{"formula": "Ni5Ir2Zn", "sg": "Fmm2", "xc": "r2SCAN", "Ir spin moment magnitude (with SOC) [μB]": 0.46, "total spin magnetic moment with spin-orbit coupling [μB per formula unit]": 3.67}